First-principles data

Within HSE06 ΔSCF, a C atom (bonded to 4 Si at 1.86 to 1.93 Å; 3.7 Å from the defect's centre; 3.8 Å into the 4H-SiC from the interface) at interstitial H (charge -1; 6.8 Å into the 4H-SiC from the interface) in a stack of nitrided SiO<sub>2</sub> on the (11-20) face of 4H-SiC (remark: atoms' shifts narrowly missed their lab check; one small model of the interface) is found to have a C 1s core-level shift (CLS) referenced to the average binding energy inside the 4H-SiC with the defect absent of -0.60 eV.